Hg3SbAs2P3 (space group P31m, No. 157) | HSE06+D3(BJ) (remark: doubtful: it includes the strain energy of another functional's geometry) | formation energy referenced to the P3m1 phases of HgAsP and HgSbP 2.855 meV/atom